Simulation summary

Calculations on Si [Fd-3m] ((111)[11-2] shear at a constant hydrostatic pressure of 4 GPa, other stress components relaxed, stress and strain relative to the hydrostatic state) with RPBE yield a τ_true at shear strain γ = 1.4% of 0.76 GPa, a τ_true at shear strain γ = 3.5% of 1.85 GPa, a τ_true at shear strain γ = 7% of 3.49 GPa, a τ_true at shear strain γ = 10.5% of 4.81 GPa, a τ_true at shear strain γ = 14% of 5.75 GPa and a τ_true at shear strain γ = 17.5% of 6.42 GPa.